amorphous La2O3, reaction La-O + CH3OH → La-OCH3 + H-O of one molecule with one La-O bond, at one 2.41 Å bond picked as typical, with the attacked La bonded to 6 O, and the leaving O to 4 La at angles of 95°, 98° and 110° to the bond by r2SCAN+rVV10 (remark: a learned potential made the glass; other bonds change too; the molecule falls apart with no barrier; the attacked bond doesn't fully break; the search may have missed a lower form) => zero-point vibrational energy correction to the reaction energy (isolated molecule and bare glass as reactants) 0.12 eV
Si0.5Ge0.5(100)-(2×1), with one H on each dimer atom, etch step (*Si)GeH3 → *SiH + GeH2(g) (GeH2 leaving; once the site has reacted with 2 H2), at the Ge that starts bonded to H at 1.53, H at 1.53, H at 1.54 and Si at 2.40 Å, whose 1.53 Å bond breaks, whose 2.40 Å bond breaks, 1.22 nm² cell by r2SCAN+rVV10 (remark: may include the relief of strain in an etched pit; one random arrangement of the alloy) => zero point correction to the reaction energy (separated products) -0.14 eV
bare wurtzite ZnO(10-10), reaction SiH2Cl2 → SiH2Cl* + Cl* (dissociative adsorption), A_cell = 1.34 nm² by r2SCAN+rVV10 (remark: the path is probably at a poor site) => zero-point correction to the reaction energy from the separated reactants to the product 0.03 eV
otherwise clean AlN(10-10), reaction C2H5* + H* → C2H6(g) (recombinative desorption) at two top atoms that face each other across a trough (Al-C2H5 and N-H), 1.23 nm² cell by r2SCAN+rVV10 (remark: the initial surface has a lower form) => ZPE change from reactants to separated products 0.00 eV
hydrogenated amorphous silicon carbonitride (a-SiCN:H, 21 at.% H, Si46N32C26H28 cell), reaction Si-H + HBr → Si-Br + H2 of one molecule with one Si-H bond, one typical 1.5 Å bond, first coordination shell of the target Si: 1 × H at 1.50 Å and 3 × C at 1.82, 1.84, 1.88 Å, leaving H 1-fold coordinated by Si by r2SCAN+rVV10 (remark: the glass is a bond-switching model; this glass's gap and easiest reactions may be those of defects) => zero-point vibrational energy correction to ΔE_rxn (from the separated molecule and glass, by-product taken out to the gas phase) -0.09 eV
(0001) face of 4H-SiC with one hydrogen atom bonded to every surface silicon atom, etch step (*C)3Si• + ClF3(g) → (*C)3SiF + ClF2(g) (the dangling bond taking F from ClF3), A_cell = 0.98 nm² by r2SCAN+rVV10 (remark: a structure isn't fully relaxed; on the hexagonally stacked one of this polytype's two terraces) => ZPE correction to the reaction energy (separated reactants → separated products) -0.01 eV
OH-covered a-InGaZnO4 with 6.9 OH nm⁻², reaction O-SiH2Cl* + H2O → O-SiH2(OH)* + HCl (co-reactant's ligand exchange; following O-H* + SiH2Cl2 → O-SiH2Cl* + HCl; the grafted Si is bonded to one O of the surface), in-plane supercell area 1.16 nm² by r2SCAN+rVV10 (remark: one patch of a glass that a learned potential made; other bonds change too) => ZPE correction to the reaction energy, separated reactants → separated products -0.04 eV
bare Ge(111)-(2×2) surface with adatoms, reaction PH2C(CH3)3(g) → PH2* + C(CH3)3* (dissociative adsorption; PH2 goes to the Ge rest atom and C(CH3)3 to the Ge adatom) at an adatom and the nearest rest atom (bare Ge and bare Ge), in-plane supercell area 1.66 nm² by r2SCAN+rVV10 (remark: other bonds change too) => zero-point energy correction to the reaction energy from the separated reactants to the product 0.00 eV